DFT results

aqueous [Co(CHN4)(H2O)5]⁺ ion, octahedral, quartet, ligand bound by 1 ring N; ligand, in any protonation state: tetrazolate | B3LYP-D4/C-PCM with no outer waters | bond distance from Co to the endocyclic N atom of the ligand: 2.075 Å | r_min(Co–O_water): 2.118 Å | longest Co–water bond distance: 2.150 Å